{"compound": "the aqueous cleavage of the Si-N bond of Si(NH2)3-NHSi(NH2)3 (a cluster model of silicon nitride) by acid hydrolysis with H3O⁺", "system": "3 further explicit waters, etchant at 1 mol/L, associative path", "method": "PBE0-D3(BJ)/SMD//B3LYP-D4", "remark": "this method missed its lab check", "ΔGRC relative to isolated reactants (T = 25 °C) [kJ mol⁻¹]": -54.1, "activation free energy from the separated reactants to the first transition state (Si–O bond formation) at 25 °C [kJ mol⁻¹]": -16.3, "ΔG for forming the first intermediate, an adduct, from the separate reactants at 25 °C [kJ mol⁻¹]": -42.9, "Gibbs free energy of the second intermediate (adduct) relative to the separated reactants at 25 °C [kJ mol⁻¹]": -64.8, "relative Gibbs energy of the third transition state (hydrogen transfer, 25 °C, separated reactants = 0) [kJ mol⁻¹]": -61.4, "Gibbs free energy of the third intermediate (adduct) relative to the separated reactants at 25 °C [kJ mol⁻¹]": -96.9}
{"compound": "amorphous-phase InGaZnO4", "system": "Zn atom (bonded to 4 O; 3.52 Å from the defect) at an O vacancy holding one H (charge -1; as H on metal; the missing O was bonded to 3 In and 1 Zn; nearest metals Zn at 1.7 Å, In at 2.0 Å, In at 2.3 Å, In at 2.3 Å and Zn at 3.0 Å)", "method": "LAK on r2SCAN geometries", "remark": "such values missed their lab check; a learned potential made the glass; it may ionize in a larger cell; metals trap two of the electrons, and in HSE06 such forms are almost never as stable as charge +1", "⁶⁷Zn quadrupolar coupling constant C_Q [MHz]": 49.3}
{"compound": "reaction Ru(C2H5)Cp(CO)2(g) + 2 CH3OH(g) → Ru(s) + 7/2 C2H4(g) + 2 HCHO(g) + 2 CO(g)", "method": "CCSD(T) with measured sublimation enthalpies", "ΔHr at 298 K [eV]": 3.76}
{"compound": "zinc-blende InSb", "space_group": "F-43m", "system": "Ru on In's site", "method": "DD-RSH-CAM", "minimum Ru–Sb interatomic distance in charge state 0 [Å]": 2.58, "Ru dopant offset from the lattice site at q = 0 [Å]": 0.02}
{"compound": "amorphous InGaO_x (In/Ga = 3/1)", "system": "O atom (bonded to 2 In and 1 Ga; 2.89 Å from the defect) at an O vacancy (charge 0; the missing O was bonded to 1 In and 2 Ga; nearest metals Ga at 1.5 Å, In at 1.9 Å, Ga at 2.4 Å, Ga at 2.7 Å and Ga at 3.5 Å)", "method": "DFT-r2SCAN", "remark": "not checked against measurements; a learned potential made the glass; with the core hole its sign may differ", "initial-state O 1s binding energy relative to the average for oxygen in the defect-free film [eV]": -0.19, "initial-state oxygen 1s core-electron binding energy minus that of the same atom without the defect [eV]": 0.05}
{"compound": "AlH3(N(CH3)3) adsorbed on Al/Ni-terminated NiAl(110) precovered with 1.2 acac per nm²", "system": "1.64 nm² cell, acac: acetylacetonate", "method": "rev-vdW-DF2", "minimum adsorbate–surface Al–Ni distance [Å]": 2.42, "minimum Al-Al bond length between adsorbate and surface [Å]": 2.89, "minimum adsorbate–surface H–Ni distance [Å]": 1.56, "d(Al–N) in the adsorbate [Å]": 2.12, "d(C–N) in the adsorbate [Å]": 1.49, "largest Al-H bond length inside the adsorbate [Å]": 1.85}
{"compound": "gaseous ReO3Cl", "system": "name: chlorotrioxorhenium", "method": "ωB97M-V without VV10//ωB97X-D3(BJ)", "remark": "not checked against measurements", "mean electronic polarisability at zero frequency [Å3]": 8.77}
{"compound": "the reaction SiBrI3* → SiBrI2* + I* on Si-terminated tetragonal WSi2(112)", "method": "harmonic transition-state theory on r2SCAN+rVV10//rev-vdW-DF2", "remark": "the same calculation in rev-vdW-DF2 missed its lab check on barriers", "lg(k_rev/s⁻¹) at 300 °C, site-normalised, unit coverages": 7.5, "log10 of the reaction probability per gas-surface collision at 300 °C": 0.0}
{"compound": "tetragonal (P42/nmc) ZrO2 with Sc on 3.12% of the cation sites and Cl on 1.56% of the anion sites", "system": "stress-free, one quasi-random Zr31ScO63Cl cell", "method": "r2SCAN+rVV10", "remark": "not checked against measurements", "Hill average of the bulk modulus, KH [GPa]": 180, "shear modulus (Voigt–Reuss–Hill average) [GPa]": 54}
{"compound": "vacancy of B beside an adatom of H in free-standing monolayer h-BN", "method": "dielectric-dependent range-separated hybrid r2SCAN", "remark": "an unsure charge correction; such values missed their lab check", "(-/2-) charge transition level above the VBM [eV]": 6.92, "ε(-1/-2) vs. vacuum [eV]": -0.93}
{"compound": "Cl on O's site in amorphous Ga2O3", "system": "mean over sites", "method": "HSE06 (relaxed in HSE06)", "remark": "a learned potential made the glass; not checked against measurements", "O vacancy filling energy relative to ½Cl2 (q = 0 empty, q = +1 filled, EF at the CBM, negative if exothermic) [eV]": -0.26, "O vacancy filling energy relative to ½Cl2 (q = +2 empty, q = +1 filled, EF at the CBM, negative if exothermic) [eV]": -2.25}
{"compound": "reaction Ir(MeCp)* → Ir(cyclo[C(CH2)CHCHCHCH])* + H* on Ir(111)", "method": "RPBE//rev-vdW-DF2", "remark": "this method puts whole depositions too far uphill", "reaction energy for separately adsorbed reactants and products [eV]": 0.49}